crystal; symmetry; functional; result
Rh2Te; #62; GGA-PBE; "volumetric mass density 10.74 g/cm3; energy relative to the most stable decomposition products 87 meV atom⁻¹; cohesive energy E_c 4.75 eV per atom; electronic density of states at the Fermi level N(E_F) 0.31 per eV per atom"
CuNbO3; #12; r²SCAN; "volumetric mass density 4.93 g/cm3; cohesive energy E_c 5.91 eV per atom"
OsPdPt7Pb; #139; r²SCAN; "volumetric mass density 19.62 g/cm3; cohesive energy E_c 5.52 eV per atom; electronic density of states at the Fermi level N(E_F) 0.795 per eV per atom"
CoFeF6; #14; GGA-PBE; "volumetric mass density 3.45 g/cm3; energy relative to the most stable decomposition products 2 meV atom⁻¹; cohesive energy E_c 4.09 eV per atom"
NaMn2SnS6; C2/m; r²SCAN; "volumetric mass density 3.28 g/cm3; cohesive energy E_c 3.67 eV per atom"
CuMn2F6; #5; r²SCAN+U; "volumetric mass density 4.28 g/cm3; energy relative to the most stable decomposition products 21 meV atom⁻¹"
ZrCd; #129; r²SCAN; "volumetric mass density 7.75 g/cm3; energy relative to the most stable decomposition products 10 meV atom⁻¹; cohesive energy E_c 3.51 eV per atom; electronic density of states at the Fermi level N(E_F) 0.70 per eV per atom"
Au3TeBr; #160; r²SCAN+rVV10; "volumetric mass density 9.77 g/cm3; energy relative to the most stable decomposition products 247 meV atom⁻¹; cohesive energy E_c 2.98 eV per atom"
CsK2Au3Bi2; #166; r²SCAN+rVV10; "volumetric mass density 7.94 g/cm3; cohesive energy E_c 2.83 eV per atom"
Cs2MgI4; #227; r²SCAN; "volumetric mass density 3.49 g/cm3; energy relative to the most stable decomposition products 77 meV atom⁻¹; cohesive energy E_c 2.65 eV per atom"
rhombohedral La2CoMnO6; -; r²SCAN+U; "volumetric mass density 6.86 g/cm3; energy relative to the most stable decomposition products -34 meV atom⁻¹"
BaPdS2; #63; r²SCAN; "volumetric mass density 4.94 g/cm3; energy relative to the most stable decomposition products 6 meV atom⁻¹; cohesive energy E_c 4.44 eV per atom"